Formula, Space group, System, Method, Remark, E_form (E_F at midgap) [eV]
Y₂Se₃, Fddd, "vacancy on the Se sublattice, site 16e at 0.37 0.12 0.12, in the growth that favours it most", r2SCAN+rVV10 with HSE06 band edges, further charges may be stable, 1.06
Cu2MoSe4, P-42m, "interstitial Mo, in the growth that favours it most", r2SCAN+rVV10 with HSE06 band edges, -, 3.90